DFT results

IrAgF7 in Pnma by r2SCAN0 → formation enthalpy -1.59 eV per atom
Hf4AlC2 in Cmcm by phonons alone in r2SCAN, at 300 K → electron λ_mfp (300 K, r2SCAN) 5.8 nm
BeMo2 in I4/mcm, (301) face by r2SCAN → surface energy σ 3.29 J m-2
Sr3P2 in I-42d by r2SCAN+rVV10 → magnetic moment per atom 0.00 μB/atom